DFT results

| Formula | Symmetry | System | Theory | Remark | Result |
|---|---|---|---|---|---|
| NiAgAl3 | R3m | (11-20) surface, 5.7 Å film | PBEsol | - | surface energy 1.28 J/m² |
| cubic NiCd3 (111) surface | Pm-3m | 9.5 Å thick film | MACE-MPA-0 (machine-learned potential) | - | surface energy 0.50 J/m² |
| tetragonal In4SiCS2 | I-42m | - | PBEsol | - | hole mass (harmonic mean over directions) 0.653 m_e; shear modulus (Hill average) 29.93 GPa; Young's modulus (Hill average) 78.23 GPa; highest zone-centre vibration of the computed cell 569.4 cm⁻¹; energy of mixing from In2CS and In2SiS in the P-4m2 structure -3.849 meV/atom; Poisson's ratio (Hill average) 0.307 |
| Ga2SiSe | I-42d | As substituting for Se, 1 in 16 | r2SCAN | - | calculated widest gap near the Fermi level 1.298 eV; calculated gap between filled and empty levels 0.000 eV |
| antiferroelectric lead zirconium oxide | - | Ge at the Pb position (Ge_{Pb}) (8-fold site), site fraction 1/8 | r2SCAN | - | substitution energy 0.58 eV |
| monoclinic TiCoNi2Si2 (100) surface | P21/m | 11.4 Å thick film | HISS | - | density of states within about 0.2 eV of the Fermi level 0.455 states/eV per atom |
| rhombohedral AgAl | R-3m | Sn at the Al position (Sn_{Al}) (next to 3 Ag and 9 Al), site fraction 1/16 | r2SCAN | doubtful | density of states within about 0.4 eV of the Fermi level 0.262 states/eV per atom |
| Ta3W4Mo2 | P-3m1 | - | PBEsol | - | density of states within about 0.4 eV of the Fermi level 0.500 states/eV per atom |
| triclinic Ca3Mg7In4 | P-1 | Ba at the Ca position (Ba_{Ca}) (18-fold site), site fraction 1/6 | r2SCAN | - | substitution energy -0.13 eV |
| hexagonal MgNi6Ge6 (10-11) surface | P6/mmm | 3.8 Å thick film | HSE06 | doubtful: it includes the strain energy of another functional's geometry | surface energy 1.26 J/m² |
| monoclinic Ag2HgSnS3Te | Cm | - | HSE06 | doubtful | hole mass (harmonic mean over directions) 0.291 m_e |
| monoclinic Pd8Si2P (110) surface | C2/m | 7.7 Å thick film | HSE06 | - | density of states within about 0.2 eV of the Fermi level 0.268 states/eV per atom |
| tetragonal Ga2Sn2Bi | I4/mmm | - | mBEEF | - | density of states within about 0.4 eV of the Fermi level 0.523 states/eV per atom |
| monoclinic Pb4ZnSnHg2Te8 | C2/m | - | HSE06 | - | calculated band gap 0.00 eV |
| Nb2RhCo | P4/mmm | (110) surface, 4.0 Å film | PBEsol | - | density of states within about 0.2 eV of the Fermi level 1.514 states/eV per atom |
| cubic Fe11Si5 | Pm-3m | Ge at the Si position (Ge_{Si}) (site 2 of 3), site fraction 1/10 | OFR2 | - | density of states within about 0.4 eV of the Fermi level 0.750 states/eV per atom; net spin moment of the cell 24.92 μB; largest spin moment on one atom 2.611 μB |
| RbLiRuF6 | P312 | (11-20) surface, 7.9 Å film | r2SCAN+rVV10 | - | ionization potential 6.14 eV |
| Nb2WMo | P4/mmm | - | rev-vdW-DF2 | - | density of states within about 0.4 eV of the Fermi level 0.645 states/eV per atom |
| L12 FePd3 | - | Al at the Fe position (Al_{Fe}), 12.5% Al doping | mBEEF | - | density of states within about 0.4 eV of the Fermi level 0.707 states/eV per atom; spin polarisation near the Fermi level -39.11 %; net spin moment of the cell 31.44 μB; largest spin moment on one atom 3.505 μB |
| monoclinic LiH3NI | P21 | neutral H vacancy (V_{H}) (site 2 of 3), supercell of 48 atoms | DD-PBE0 | doubtful | calculated widest gap near the Fermi level 4.622 eV |
| hexagonal Zr3Ta2Ge3 | P63/mcm | neutral Ta vacancy (V_{Ta}), supercell of 32 atoms | MS-B86bl | - | density of states within about 0.4 eV of the Fermi level 0.532 states/eV per atom |
| tetragonal MgAu5Al | P4/mmm | Cu at the Au position (Cu_{Au}) (12-fold site), site fraction 1/20 | r2SCAN+SOC | - | density of states within about 0.4 eV of the Fermi level 0.281 states/eV per atom |
| NaCl-type thorium nitride | - | - | LDA (VWN) | - | calculated band gap 0.00 eV |
| monoclinic ScInGaN3 | C2 | neutral In-on-Ga antisite (In_{Ga}) (site 2 of 2), supercell of 36 atoms | HISS | - | calculated widest gap near the Fermi level 3.817 eV; calculated gap between filled and empty levels 3.817 eV |